{"compound": "wurtzite-type ZnO with cadmium substituted on 8.33% of the cation sites", "system": "σ = 0, single SQS configuration, Zn44Cd4O48", "method": "DFT-HSE06", "remark": "this method missed its lab check", "calculated bandgap energy (counting any defect levels) [eV]": 2.33}
{"compound": "the reaction Al(CH3)2Cl* + TiCl4* → Al(CH3)2Cl2* + TiCl3* on Al-terminated Al3Ti(110)", "method": "harmonic transition-state theory on rev-vdW-DF2", "remark": "this method missed its lab check on barriers; an adsorbate has partly split; close to its periodic image, so may depend on the cell's size", "log10 k_fwd (s⁻¹ per site, unit coverages) at 200 °C": 0.5, "log10 k_fwd (s⁻¹ per site, unit coverages) at 300 °C": 2.5, "log10 k_fwd (s⁻¹ per site, unit coverages) at 400 °C": 4.0}
{"compound": "free-standing wurtzite (P6_3mc) ZnO(11-20) slab with 10 cation layers", "system": "surface peroxide formed by adding 1 O to each face of the 29 Å² cell", "method": "r2SCAN+rVV10", "remark": "not checked against measurements; rough", "triplet energy relative to the singlet [eV]": 2.5}
{"compound": "reaction Ti(cyclo[CCHCHCHCHCH])* → Ti* + cyclo[CCHCHCHCHCH]* on Al-terminated γ-TiAl(110)", "method": "harmonic transition-state theory on optB88-vdW//rev-vdW-DF2", "remark": "the same calculation in rev-vdW-DF2 missed its lab check on barriers; no saddle was found on the path", "log10(k_1/s⁻¹), forward step, T = 200 °C": -3.8, "log10(k_1/s⁻¹), forward step, T = 300 °C": -0.6, "log10(k_1/s⁻¹), forward step, T = 400 °C": 1.7}
{"compound": "bare W(110) slab", "system": "reaction [C4H12NSi]* + HfCp(NMe2)3 → NMe2* + [C4H12NSi]Hf(C5H5)(NMe2)2* (HfCp(NMe2)3 = (cyclopentadienyl)tris(dimethylamido)hafnium) at a full inhibitor layer of bis(dimethylamino)dimethylsilane (bound by SiMe2(NMe2)2 → SiC4H12N* + C2H6N*; 1.3 per nm²), lateral cell area 1.48 nm², under 10 Pa of gas", "method": "transition-state theory on optB88-vdW//r2SCAN+rVV10", "remark": "not checked against measurements; from a constrained structure, not a true saddle; with estimated vibrations", "decadic logarithm of the rate coefficient in s⁻¹ for reaction out of the adsorbed state at 250 °C": -30.0}
{"compound": "fully dehydroxylated, siloxane-bridged α-quartz SiO2(0001) following uptake of 4.9 HCl/nm² on the clean surface", "system": "1.44 nm² supercell", "method": "r2SCAN+rVV10", "remark": "a rebuilt layer, which a real surface needn't reach; from a provisional projection", "average Cl–Si ICOHP of added Cl bonded to 1 Si [eV]": -7.56, "⟨ICOBI⟩(Cl–Si), added Cl, CN_Si = 1": 0.83}
{"compound": "hydrogenated amorphous silicon carbonitride (SiCN:H) with 39% H (modelled as Si36N22C28H54)", "system": "reaction Si-CH3 + H2S → Si-SH + CH4 of one molecule with one Si-CH3 bond, at one 1.85 Å bond picked as typical, with the attacked Si bonded to 1 H, 2 N and 1 C, and the leaving C to 3 H and 1 Si at angles of 110°, 111° and 111° to the bond", "method": "PBE0-D3(BJ) on r2SCAN+rVV10 geometries", "remark": "the same calculation in r2SCAN+rVV10 missed its lab check on reaction energies; the glass is a bond-switching model", "reaction energy ΔE (from the isolated molecule and bare glass, byproduct released as gas, negative if favorable) [eV]": -0.88}
{"compound": "a free-standing (-111) film of 6 cation layers cut from monoclinic (P21/c) HfO2", "system": "bare, doped with 1 Ce for Hf per 44 Å² cell, dopants in the middle layers", "method": "one-shot HSE06 on r2SCAN+rVV10 orbitals and geometries", "remark": "not checked against measurements; the k-mesh can miss a band edge", "ionisation energy I measured to the upper of the slab's two vacuum levels [eV]": 7.57, "ionisation potential referenced to the lower of the two faces' vacuum levels [eV]": 7.54, "χ (face with higher E_vac) [eV]": 3.12, "electron affinity relative to the lower of the film's two vacuum levels [eV]": 3.09, "calculated bandgap energy (counting any surface states) [eV]": 4.45}
{"compound": "bare buckled-dimer Si(100), p(2×2) cell, following HF adsorption to 6.8 × 10¹⁴ molecules cm⁻²", "system": "1.18 nm² supercell", "method": "r2SCAN+rVV10", "remark": "a rebuilt layer, which a real surface needn't reach", "pre-modification mean Bader charge of surface Si that becomes bonded to 1 added H [e]": -0.10, "⟨q_Bader⟩ after modification, surface Si coordinated by 1 added H [e]": 0.72, "average backbond length to Si before the modification for surface Si bound to 1 of the added H (intact backbonds only) [Å]": 2.367, "d_bb(Si–Si), mean over intact back bonds, after modification, surface Si bonded to 1 added H [Å]": 2.353}
{"compound": "iridium (111) surface with adsorbed C2H5", "system": "supercell area of 1.03 nm²", "method": "optB88-vdW//rev-vdW-DF2", "adsorbate formation energy averaged over the layer, 1.0 nm⁻², with chemical potentials set by CH4(g) and H2(g) [eV]": 0.75, "adsorbate formation energy averaged over the layer, 1.9 nm⁻², with chemical potentials set by CH4(g) and H2(g) [eV]": 0.74, "adsorbate formation energy averaged over the layer, 2.9 nm⁻², with chemical potentials set by CH4(g) and H2(g) [eV]": 0.73, "adsorbate formation energy averaged over the layer, 3.9 nm⁻², with chemical potentials set by CH4(g) and H2(g) [eV]": 0.72, "adsorbate formation energy averaged over the layer, 4.8 nm⁻², with chemical potentials set by CH4(g) and H2(g) [eV]": 0.80, "adsorbate formation energy averaged over the layer, 5.8 nm⁻², with chemical potentials set by CH4(g) and H2(g) [eV]": 0.90}
{"compound": "Cu", "space_group": "Fm-3m", "system": "Al_Cu–S_Cu defect pair, supercell of 108 sites, pair distance 2.83 Å, ideal sites 2.53 Å apart, 4 shared host neighbours", "method": "DFT-r2SCAN", "relaxation volume difference ΔΩ_rel (pair minus sum of isolated defects) [Å³]": 0.7, "largest displacement among the host lattice atoms [Å]": 0.08, "net Bader charge of aluminum [e]": 1.69, "nearest Al–Cu separation [Å]": 2.51, "off-centre shift of aluminum relative to its lattice site [Å]": 0.06, "net Bader charge of sulfur [e]": -0.80}
{"compound": "interstitial H near the interface of Si3N4 on Si(001)", "system": "0.3 Å into the Si from interface 2, bonded to 1 N at charge +1, bonded to 1 N at charge -1", "method": "DFT-HSE06", "remark": "one site in one model; the H stays a proton, with its electrons on the stack's own atoms; this method missed its lab check; includes rebonding", "E − E_v of Si for the vertical 0 → +1 transition [eV]": 0.26, "Franck-Condon shift in the final state of the 0 → +1 charge transition [eV]": 0.59, "offset ΔQ of the potential energy minima in the configuration coordinate diagram, +1/0 [amu^½ Å]": 5.6}
{"compound": "bare RuAl(110) surface", "system": "surface Ru atom (bonded to 6 Al and 4 Ru, and to Cl of the adsorbate; level with the adsorbate-free surface's top heavy atom; one of 2 alike) beside reacted MoCl5 (split into Cl4Mo (on Al and Ru) and Cl (on Al and Ru)), surface concentration Γ = 1.00 nm⁻²", "method": "RPBE ΔSCF on r2SCAN+rVV10 geometries", "remark": "its lab check passed, but had no case like this; other products may be lower", "Ru 3d5/2 core-level shift with respect to the substrate line [eV]": -0.06}
{"compound": "wurtzite AlN", "space_group": "P63mc", "system": "Sb on Al's site, with the pure elements as reservoirs", "method": "DFT-HSE06", "remark": "not checked against measurements", "formation energy for E_F in the middle of the band gap [eV]": 6.52, "most stable charge state with the Fermi level at midgap [e]": 2, "defect formation energy at the valence band maximum (q = +2) [eV]": 0.92, "defect formation energy at the valence band maximum (q = 0) [eV]": 7.36, "defect formation energy at the valence band maximum (q = -1) [eV]": 12.12, "defect formation energy at the valence band maximum (q = -2) [eV]": 16.92}
{"compound": "bare monoclinic ZrO2(-111)", "system": "surface Zr atom (bonded to 6 O, and to O of the adsorbate; 0.8 Å below the adsorbate-free surface's top heavy atom; one of 2 alike) beside intact adsorbed HCOOH, coverage 0.75 per nm²", "method": "HSE06 ΔSCF on r2SCAN+rVV10 geometries", "remark": "its lab check passed, but had no case like this; at best metastable, as a reacted form is lower; less sure for a transition metal in a compound", "Zr 3d5/2 core-level shift with respect to the substrate line [eV]": -0.08}
{"compound": "low-density a-InGaZnO4 (ρ = 5.53 g/cm³)", "system": "O atom (bonded to 1 Ga and 2 Zn; 2.37 Å from the defect) at interstitial H (charge +1; as a hydroxyl; nearest metals In at 2.6 Å, In at 2.7 Å, Zn at 2.8 Å, Zn at 3.0 Å and In at 3.1 Å)", "method": "DFT-r2SCAN", "remark": "not checked against measurements; a learned potential made the glass; without the cell's charged background, about 0.2 eV higher per unit of positive charge; with the core hole its sign may differ", "initial-state contribution to the O 1s binding energy shift from the average over O atoms in the defect-free film [eV]": -0.30, "initial-state O 1s core-level binding energy shift relative to the same atom in the defect-free structure [eV]": 0.06}
{"compound": "PF3 adsorbed on the Rh (111) facet", "method": "detailed balance with unit sticking on r2SCAN+rVV10//rev-vdW-DF2", "remark": "the same calculation in rev-vdW-DF2 missed its lab check on binding energies; the slab's lower magnetic state isn't used", "log10(k_des/s⁻¹) at 200 °C": -6.7, "log10(k_des/s⁻¹) at 300 °C": -2.7, "log10(k_des/s⁻¹) at 400 °C": 0.1}
{"compound": "O-vacancy defect near the interface of an amorphous Al2O3 film on amorphous In3GaZn2O8", "system": "2.1 Å deep in a-Al2O3 from interface 2, bonded to 2 Al, for E_F at the valence band edge of a-In3GaZn2O8 and O2 molecules as the reservoir", "method": "HISS", "remark": "one site in one model; not checked against measurements", "formation energy of the +1 charge state [eV]": 3.13, "formation energy of the 0 charge state [eV]": 6.19}
{"compound": "amorphous mixed oxide of indium, gallium and zinc in the atomic proportions 4:1:1", "system": "In atom (bonded to 5 O at 2.06 to 2.21 Å), defect-free quenched configuration #1", "method": "r2SCAN with semicore states", "remark": "such values missed their lab check, which had only other elements; a learned potential made the glass", "¹¹⁵In NMR quadrupolar coupling parameter C_Q [MHz]": -279}
{"compound": "SiI2OCH(CH2N(CH3)2)(CH3)* → SiIOCH(CH2N(CH3)2)(CH3)* + I* on the Ni-terminated δ-Ni2Si(100) surface (b < a < c)", "method": "RPBE//rev-vdW-DF2", "remark": "not checked against measurements", "ΔE_r (each adsorbed species calculated separately) [eV]": -0.55}
{"compound": "junction of two (111)-oriented face-centered cubic copper crystals separated by 2 atomic planes of (110)-oriented body-centered cubic tantalum", "system": "bottom-to-top order, 14:10:14 commensurate interface supercell (surface cells per layer), max. strain 2.1%, layer-to-layer twist of close-packed rows 9°, then 9°, top electrode twinned with respect to the bottom one", "method": "LAK + Landauer transport", "remark": "the same calculation in r2SCAN missed its lab check on sharp joins of pure metals; an idealized interface", "specific resistance (resistance × area) [fΩ m²]": 1.90, "mean reflection coefficient for electrons [%]": 68.0, "area-normalised Landauer conductance, G/A [×10¹⁵ S/m²]": 0.3579}
{"compound": "amorphous Si3N4 surface with 4.3 NH2 nm⁻² and 4.3 NH nm⁻²", "system": "reaction Ru(tmm)(CO)3 → Ru(tmm)(CO)2* + CO (Ru(tmm)(CO)3 = tricarbonyl(trimethylenemethane)ruthenium) at a full inhibitor layer of CF3COOH (bound by CF3COOH + NH2* → C2O2F3* + NH3; 3.4 per nm²), lateral cell area 1.16 nm², under 10 Pa of gas", "method": "transition-state theory on ωB97M-V//r2SCAN+rVV10", "remark": "not checked against measurements; its edge-sharing tetrahedra may be unusually reactive; one patch of a glass that a learned potential made; the slab has a lower form; with estimated vibrations", "decadic logarithm of the rate coefficient in s⁻¹ for reaction out of the adsorbed state at 250 °C": -5.3}
{"compound": "gas-phase ion-pair formation e⁻ + SiMe2(iPr) → SiMe(iPr)⁺ + CH3⁻ + e⁻", "method": "PBE0-D3(BJ)//ωB97X-D3(BJ)", "remark": "not checked against measurements", "E_th (thermochemical, 0 K) [eV]": 10.19}
{"compound": "α-Al2O3", "system": "vacancy-F pair (V_O–F_O), global-minimum configuration found for each charge state", "method": "DFT-HSE06", "remark": "the supercell may bias an open shell's anisotropy; not checked against measurements", "formation energy sensitivity to equibiaxial tensile strain in the (001) plane for the defect with charge 0, ∂E_form/∂ε [meV/%]": -6, "strain derivative of the defect formation energy for uniaxial stress along [100] (tensile strain positive), charge state 0, minimum over defect orientations [meV/%]": -28, "strain sensitivity of the defect formation energy under [100] uniaxial tensile stress, signed maximum over orientations (q = 0) [meV/%]": 43}